Simulation summary

According to DFT-PBEsol, diffusion of the interstitial F along the (211) twin boundary in θ-CuAl2 (remark: not checked against measurements) has an E_segr vs the same defect in bulk CuAl2 (<0 = bound) of -0.42 eV.